Calculations on two H at a single O vacancy site in amorphous In Ga Zn oxide with In, Ga and Zn in the atomic ratio 5:1:6 with HSE06 (remark: a learned potential made the glass; not checked against measurements) yield a σ(Ea,min) over sites for a single metal-to-metal H hop, q = 0 of 0.49 eV. Calculations on H interstitial in amorphous InGaZnO₄ with HISS (remark: a learned potential made the glass; not checked against measurements) yield a σ over sites of the lowest single-hop barrier, proton hopping to another O, charge +1 of 0.27 eV.